PBEsol run on BaO3Zr (I4/mcm), ε_biax = +3% in the (001) plane, all other strains zero finished: energy relative to the unstrained cell = 27.53 meV/atom, mean in-plane stress, positive in tension = 9.581 GPa
HSE06 run on AlBGa4N6 (R3), pressure: 2 GPa finished: change in volume = -0.889 %
r2SCAN+rVV10 run on RbHgInF6 (P312) finished: volume = 19.1 Å³ per atom
r2SCAN run on ZrSi (Cmcm) finished: resistivity at 300 K = 21.4 μΩ cm [measured: ZrSi (phase not stated): resistivity = 49 μΩ cm (298 K)]